First-principles data

| Crystal | Space group | Case | Functional | Remark | Result |
|---|---|---|---|---|---|
| 180° DW on (31-40) in wurtzite-type AlN | - | an IDB* with a kink every 3½ cells, whose step moves those kinks, at +3% biaxial strain across the polar axis | HSE06 on r2SCAN+rVV10 geometries | not checked against measurements | domain-wall energy 236.7 mJ/m²; Peierls barrier of the domain wall per unit area 105.0 mJ/m² |
| free-standing HfO2 slab (parent phase: monoclinic P21/c, orientation: (110), cation layers: 16) | - | bare | one-shot HSE06 on r2SCAN+rVV10 orbitals and geometries | not checked against measurements; the k-mesh can miss a band edge | IP (average of both sides) 6.83 eV; depth of the conduction band minimum below the vacuum level, averaged over both faces 1.51 eV; calculated energy gap (counting any surface states) 5.32 eV |
| SiMe3(NMe2) adsorbed on bare TiN(111), ending in Ti | - | coverage 1.08 per nm², intact | rev-vdW-DF2 | the same calculation in r2SCAN+rVV10 missed its lab check; at best metastable, as a reacted form is lower in r2SCAN+rVV10 | E_slab+ads − E_slab − E_ads,free -1.01 eV |
| diffusion of the Ni vacancy along the (011) twin boundary in MnP-type NiSi | - | - | PBEsol | not checked against measurements | energy change on moving the defect from bulk NiSi to the boundary (negative if energetically favourable) -0.25 eV |
| gaseous CrH2⁺ | - | sextet, rearranged, cation of: chromium dihydride | ωB97X-D3(BJ) | - | Hirshfeld partial charge on chromium 0.84 e; Hirshfeld charge per H atom 0.08 e; Cr Hirshfeld spin population 4.92; unpaired spin population on each hydrogen from Hirshfeld analysis 0.04 |
| gas-phase dissociation TiCp(NMe2)3 → Ti(NMe2)3 + Cp | - | - | PBE0-D3(BJ)//ωB97X-D3(BJ) | not checked against measurements | 0 K bond dissociation energy 3.27 eV |
| gas-phase reaction TaCl3(NMe2)2 → TaCl2(NMe2)2 + Cl | - | - | a collision-limit estimate on r2SCAN-D4//PBE0-D3(BJ) | not checked against measurements | log₁₀ of the upper-bound high-pressure-limit rate coefficient in s⁻¹ at 200 °C -25.5; log₁₀ of the upper-bound high-pressure-limit rate coefficient in s⁻¹ at 300 °C -18.1; log₁₀ of the upper-bound high-pressure-limit rate coefficient in s⁻¹ at 400 °C -13.0 |
| rupture of the Si–O linkage of Si(OSiH3)2F-OSiH3 (a molecular model of SiO2) on attack by HF together with H3PO4 in water | - | 3 further explicit waters, etchant at 1 mol/L, its parts already together, associative path | LC-ωPBE-D3(BJ)/SMD//B3LYP-D4 | this method missed its lab check | G(reactant complex) − G(separated reactants) at 25 °C 28.6 kJ mol⁻¹; ΔG‡(TS1) vs. separated reactants (Si–F formation + H transfer, 25 °C) 62.5 kJ mol⁻¹; Gibbs free energy of the first intermediate (adduct) relative to the separated reactants at 25 °C 44.5 kJ mol⁻¹; ΔG(separated reactants → adduct Int2) at 25 °C 48.9 kJ mol⁻¹; free energy at 25 °C of the third activated complex (cleavage of the Si-O bond) with the separated reactants taken as zero 55.8 kJ mol⁻¹; ΔG(separated reactants → product complex) at 25 °C 34.7 kJ mol⁻¹ |
| CoSi2 | Fm-3m | Ni replacing Si (Ni_Si), rich limits set by the pure elements or spontaneous vacancies, ignoring other compounds | optB86b-vdW on r2SCAN geometries | not checked against measurements | Ni impurity formation energy in the Co-rich limit, referenced to bulk Ni 0.36 eV; Ni impurity formation energy in the Si-rich limit, referenced to bulk Ni 1.03 eV |
| α-Al2O3 (0001) (hydroxylated, bridging OH: 15.3 nm⁻²) | - | Al atom (in AlCl; bonded to Cl, and to 3 O of the surface) of the adsorbed product of the step O-H* + O-AlMeCl* → (O)2AlCl* + CH4 (earlier: AlMe2Cl monomer binds at O-H and loses Me as CH4), coverage 0.73 per nm² | PBEsol ΔSCF on r2SCAN+rVV10 geometries | its lab check passed, but had no case like this; its calibration, in a metal, may not carry over; the product may have lower forms | Al 2p3/2 binding energy (referenced to the vacuum level of the adsorbate-free surface, calibrated to one measured line) 77.86 eV |
| Rh3Bi2S2 | C2/m | r2SCAN structure, axes c < b < a | r2SCAN + Boltzmann transport with a constant mean free path | this method missed its lab check; the bands' parts of the mean Hall coefficient nearly cancel, so unequal scattering could change even its sign; so anisotropic that a polycrystal's value can lie far from the mean | Hall carrier density at 295 K from the absolute value of the average Hall coefficient 2.06 ×10²² cm⁻³; Hall mobility per nm of mean free path at 295 K 0.886 cm² V⁻¹ s⁻¹ |
| pair of neutral Se and Br atoms in vacuum | - | lowest electronic state found, relative to the separate atoms | scalar-relativistic Hartree-Fock | not checked against measurements | interaction energy at a separation of 1.3 Å 42.97 eV; interaction energy at a separation of 1.4 Å 27.71 eV; interaction energy at a separation of 1.5 Å 17.39 eV; interaction energy at a separation of 1.6 Å 10.50 eV; interaction energy at a separation of 1.8 Å 3.030 eV; interaction energy at a separation of 2 Å 0.073 eV |